| crystal | space group | theory | result |
|---|---|---|---|
| intermetallic LiY6Ag | P-6m2 | PBE+SOC | volume per atom 28.7 Å3/atom |
| SrH2GeO4 | I-42d | DFT-r2SCAN | heat of formation -2.00 eV per atom |